Computed values

| compound | symmetry | system | method | remark | result |
|---|---|---|---|---|---|
| monoclinic ZrO2 | P21/c | P on Zr's site | r²SCAN | - | minimum P–O interatomic distance in charge state +1 1.54 angstrom; off-centre displacement of the P atom at charge +1 0.67 angstrom; minimum P–O interatomic distance in charge state -1 1.64 angstrom; off-centre displacement of the P atom at charge -1 0.59 angstrom |
| wurtzite BeO | - | point defect P_Be | HSE06 | - | minimum P–O interatomic distance in charge state -1 1.90 angstrom; off-centre displacement of the P atom at charge -1 0.44 angstrom; minimum P–O interatomic distance in charge state -2 1.69 angstrom; off-centre displacement of the P atom at charge -2 0.82 angstrom; minimum P–O interatomic distance in charge state -3 1.83 angstrom; off-centre displacement of the P atom at charge -3 0.87 angstrom |
| HfZrO4 | Cmmm | interstitial P | DD-RSH-CAM | - | minimum P–O interatomic distance in charge state +5 1.53 angstrom; minimum P–O interatomic distance in charge state +3 1.58 angstrom; minimum P–O interatomic distance in charge state -1 1.81 angstrom; minimum P–Hf interatomic distance in charge state -3 2.52 angstrom; minimum P–Hf interatomic distance in charge state -4 2.51 angstrom; minimum P–Hf interatomic distance in charge state -5 2.47 angstrom |
| cubic MgO | Fm-3m | point defect P_i | HSE06 | this charge state isn't settled | minimum P–O interatomic distance in charge state +5 1.53 angstrom; minimum P–O interatomic distance in charge state +3 1.61 angstrom; minimum P–O interatomic distance in charge state 0 1.57 angstrom; minimum P–O interatomic distance in charge state -1 1.64 angstrom |
| rhombohedral Pb2ZrTiO6 | R3m | point defect P_Ti | HSE06 | - | minimum P–O interatomic distance in charge state +1 1.68 angstrom; off-centre displacement of the P atom at charge +1 0.14 angstrom; minimum P–O interatomic distance in charge state -1 1.56 angstrom; off-centre displacement of the P atom at charge -1 1.42 angstrom |
| Y3Al5O12 garnet | - | point defect P_Al, Wyckoff 24d, CN = 4 (O), d_avg = 1.77 Å | r²SCAN | - | minimum P–O interatomic distance in charge state +2 1.55 angstrom; off-centre displacement of the P atom at charge +2 0.00 angstrom; minimum P–O interatomic distance in charge state 0 1.59 angstrom; off-centre displacement of the P atom at charge 0 1.04 angstrom |
| rhombohedral ZnInGaO4 | R3m | point defect P_i | DD-RSH-CAM | this charge state isn't settled | minimum P–O interatomic distance in charge state +5 1.52 angstrom; minimum P–O interatomic distance in charge state +3 1.61 angstrom; minimum P–O interatomic distance in charge state +1 1.63 angstrom |
| β-Ga2O3 | C2/m | point defect P_O, 4i Wyckoff site, 3 Ga neighbours, mean distance 1.87 Å | HSE06 | - | minimum P–O interatomic distance in charge state +5 1.58 angstrom; off-centre displacement of the P atom at charge +5 1.35 angstrom; minimum P–O interatomic distance in charge state +1 1.72 angstrom; off-centre displacement of the P atom at charge +1 0.58 angstrom; minimum P–Ga interatomic distance in charge state -1 2.17 angstrom; off-centre displacement of the P atom at charge -1 0.57 angstrom |
| α-Al2O3 | R-3c | P on Al's site | r²SCAN | - | minimum P–O interatomic distance in charge state +2 1.69 angstrom; off-centre displacement of the P atom at charge +2 0.09 angstrom; minimum P–O interatomic distance in charge state 0 1.72 angstrom; off-centre displacement of the P atom at charge 0 0.26 angstrom; minimum P–O interatomic distance in charge state -1 1.89 angstrom; off-centre displacement of the P atom at charge -1 0.61 angstrom |
| monoclinic WO3 | P21/c | point defect P_O, 4e Wyckoff site, 2 W neighbours, mean distance 1.97 Å | r²SCAN | this charge state isn't settled | minimum P–O interatomic distance in charge state +2 1.64 angstrom; off-centre displacement of the P atom at charge +2 1.58 angstrom |
| tetragonal BaTiO3 | P4mm | P on Ti's site | DD-RSH-CAM | the perfect host is probably unstable at 0 K | minimum P–O interatomic distance in charge state +1 1.52 angstrom; off-centre displacement of the P atom at charge +1 0.55 angstrom; minimum P–O interatomic distance in charge state 0 1.52 angstrom; off-centre displacement of the P atom at charge 0 0.66 angstrom |
| monoclinic HfO2 | P21/c | interstitial P | HSE06 | - | minimum P–O interatomic distance in charge state +5 1.62 angstrom; minimum P–O interatomic distance in charge state +3 1.58 angstrom; minimum P–O interatomic distance in charge state +1 1.71 angstrom; minimum P–O interatomic distance in charge state -1 1.76 angstrom; minimum P–Hf interatomic distance in charge state -3 2.46 angstrom |
| rhombohedral LiNbO3 | R3c | point defect P_Nb | HSE06 | this charge state isn't settled | minimum P–O interatomic distance in charge state +4 1.52 angstrom; off-centre displacement of the P atom at charge +4 0.68 angstrom; minimum P–O interatomic distance in charge state +2 1.52 angstrom; off-centre displacement of the P atom at charge +2 0.70 angstrom; minimum P–O interatomic distance in charge state 0 1.52 angstrom; off-centre displacement of the P atom at charge 0 0.51 angstrom |
| rhombohedral YOF | - | point defect P_F | r²SCAN | - | minimum P–O interatomic distance in charge state +6 1.53 angstrom; off-centre displacement of the P atom at charge +6 1.75 angstrom; minimum P–O interatomic distance in charge state +4 1.61 angstrom; off-centre displacement of the P atom at charge +4 0.51 angstrom; minimum P–O interatomic distance in charge state +2 1.69 angstrom; off-centre displacement of the P atom at charge +2 0.44 angstrom |
| alpha-quartz GeO2 | P3121 | point defect P_O | r²SCAN | - | minimum P–O interatomic distance in charge state +5 1.55 angstrom; off-centre displacement of the P atom at charge +5 1.21 angstrom; minimum P–O interatomic distance in charge state +4 1.53 angstrom; off-centre displacement of the P atom at charge +4 2.14 angstrom; minimum P–O interatomic distance in charge state +3 1.55 angstrom; off-centre displacement of the P atom at charge +3 0.84 angstrom |
| hafnon (HfSiO4) | - | point defect P_i | r²SCAN | - | minimum P–O interatomic distance in charge state +5 1.50 angstrom; minimum P–O interatomic distance in charge state +3 1.54 angstrom; minimum P–O interatomic distance in charge state +1 1.59 angstrom; minimum P–O interatomic distance in charge state -1 1.89 angstrom; minimum P–Si interatomic distance in charge state -3 2.13 angstrom; minimum P–Si interatomic distance in charge state -5 2.12 angstrom |
| B-Ta2O5 | C2/c | point defect P_O, occupying 8f with 2 Ta neighbours at an average 1.92 Å | HSE06 | - | minimum P–O interatomic distance in charge state +7 1.54 angstrom; off-centre displacement of the P atom at charge +7 1.88 angstrom; minimum P–O interatomic distance in charge state +5 1.55 angstrom; off-centre displacement of the P atom at charge +5 1.52 angstrom; minimum P–O interatomic distance in charge state +3 1.60 angstrom; off-centre displacement of the P atom at charge +3 1.40 angstrom |
| cubic Cu2O | Pn-3m | point defect P_i | DD-RSH-CAM | this charge state isn't settled | minimum P–O interatomic distance in charge state +1 1.58 angstrom; minimum P–O interatomic distance in charge state 0 1.60 angstrom; minimum P–O interatomic distance in charge state -1 1.60 angstrom |
| quartz (SiO2) | P3221 | point defect P_i | r²SCAN | this charge state isn't settled | minimum P–O interatomic distance in charge state +3 1.50 angstrom; minimum P–O interatomic distance in charge state +2 1.57 angstrom; minimum P–O interatomic distance in charge state +1 1.60 angstrom; minimum P–O interatomic distance in charge state 0 1.66 angstrom; minimum P–O interatomic distance in charge state -1 1.65 angstrom; minimum P–Si interatomic distance in charge state -3 2.29 angstrom |
| cubic Dy2O3 | - | point defect P_Dy, Wyckoff 8a site, 6-fold coordinated by O, mean neighbour distance 2.28 Å | DD-RSH-CAM | - | minimum P–O interatomic distance in charge state +2 1.52 angstrom; off-centre displacement of the P atom at charge +2 0.70 angstrom; minimum P–O interatomic distance in charge state 0 1.63 angstrom; off-centre displacement of the P atom at charge 0 0.58 angstrom |
| hexagonal La2O3 | P-3m1 | point defect P_i | HSE06 | this charge state isn't settled | minimum P–O interatomic distance in charge state +5 1.53 angstrom; minimum P–O interatomic distance in charge state +3 1.60 angstrom; minimum P–O interatomic distance in charge state -1 1.68 angstrom |